Computed values

According to PET-OMAD-S (machine-learned potential), Cu2InGaO4 (space group C2/m) has a softest optical mode frequency at q = 0 (negative if unstable) of 78.00 cm⁻¹, an isotropic average of the lattice thermal conductivity tensor at 300 K of 12.10 W m⁻¹ K⁻¹ and a mean κ_lat of the monoisotopic crystal at T = 300 K of 12.20 W m⁻¹ K⁻¹.
According to DFT-PBEsol, Ti₂PtPdIn₂ (space group No. 187) has a softest optical mode frequency at q = 0 (negative if unstable) of 45.01 cm⁻¹.
At the DFT-PBEsol level, HfZr₃Ta₄N₄ (space group No. 107) shows a softest optical mode frequency at q = 0 (negative if unstable) of 110.0 cm⁻¹.
At the hybrid DFT (HSE06) level, ScBiS₃ (space group No. 161) (+1.6% uniaxial strain along [1-100], other dimensions held) shows a softest optical mode frequency at q = 0 (negative if unstable) of 41.55 cm⁻¹.